Calculated properties

[SCAN+rVV10] Mg-Hf-Zr-Cu compound Mg₂HfZrCu₄ (P4/mmm) (remark: doubtful: it includes the strain energy of another functional's geometry): formation energy per atom = -0.23 eV atom⁻¹
[AM05] Y-Ag-Ga compound Y₂AgGa (P4/mmm) (remark: doubtful: it includes the strain energy of another functional's geometry): formation energy per atom = -0.50 eV atom⁻¹
[DFT (PBEsol)] Hf-Pd-Zn compound HfPdZn₂ (P4/mmm): formation energy per atom = -0.31 eV atom⁻¹
[SG4] Pt-Zn-In compound PtZnIn (F4̄3m): formation energy per atom = -0.33 eV atom⁻¹
[DFT (LDA)] rubidium scandium telluride RbScTe₂ (P6₃/mmc): formation energy per atom = -1.28 eV atom⁻¹
[SevenNet-0 (machine-learned potential)] Mn5S4Se (Cm) (remark: not the ground state): formation energy per atom = -0.49 eV atom⁻¹
[SOGGA] MoAu2 (C2/c): formation energy per atom = 0.28 eV atom⁻¹
[DFT (PBEsol)] Al₃P₂As (I4̄m2): formation energy per atom = -0.53 eV atom⁻¹